First-principles data

1. gas-phase reaction MoCpMe(CO)3 + SiH4 → MoCpH(CO)3 + SiH3Me: ωB97M(2)//PBE0-D3(BJ) (remark: not checked against measurements) ΔH_rxn at 298 K -72.7 kJ/mol